DFT results

Task: estimate the r²SCAN+U result for tetragonal WO3 [P4/ncc] (element: O).
Answer: formation energy of a surface O vacancy 4.03 eV

Q: What does r²SCAN give for trirutile-type magnesium bismuthate (element: O, face: (1 0 0))?
A: The formation energy of a surface O vacancy is -0.68 eV.